First-principles data

rev-vdW-DF2 run on N2 adsorbed on Mo(110) with a precoverage of 1.7 C6H6 nm⁻², A = 1.75 nm² (remark: this method missed its lab check on clean surfaces) finished: adsorption energy E_ads (negative = bound) = -1.64 eV